LiV2N3 (Cmcm), (001) facet / DFT (PBEsol) / work function: 3.98 eV
YTe3 (Cmcm), (010) facet / r²SCAN+D4 / specific surface energy: 0.15 J/m2
Fe2Co5 (C2/m) / r2SCAN meta-GGA / energy cost of the most favourable interchange of two atoms of different species: 0.08 eV
CuGa5Se8 (P-42m) / r²SCAN+rVV10 / net magnetic moment μ: 0.00 μB/atom
Y4AgS2 (Cmcm), neutral yttrium vacancy / r2SCAN meta-GGA / M_tot(with vacancy) − M_tot(pristine): 0.00 Bohr magnetons
LaIr2Ge2 (P4/nmm) / r2SCAN meta-GGA / incompressibility: 162 GPa
NiO (Fm-3m), double counting: following, kelvin: 600 / r²SCAN+DMFT at 600 K / relative DMFT spectral weight of the magnetic ions at the poorer gap edge (taken as 0 for no gap or a gap set by a wide band): 0.00 %
Sr2Rh3P3 (Immm) / r2SCAN meta-GGA / E_f: -1.01 eV per atom
Ba2ZnO3 (C2/c), interstitial magnesium atom / the study of a defect (r²SCAN, against HSE06's band edges) / E_form (mid-gap Fermi level, growth conditions favoring the defect): 2.78 eV / interstitial formation energy at mid-gap (elemental reference): 0.45 eV
CaMn5I12 (C2/m) / r²SCAN+U+rVV10 / incompressibility: 18 GPa
La3InO6 (Cmc21) / r2SCAN meta-GGA / shear modulus μ: 45 GPa / Young's modulus: 121 GPa
MgTa2N4 (Cmcm), interstitial Cu / r2SCAN meta-GGA / partial atomic volume of a single added Cu atom: 10.7 Å^3 / net spin moment change of the simulation cell after inserting one copper atom: 0.00 Bohr magnetons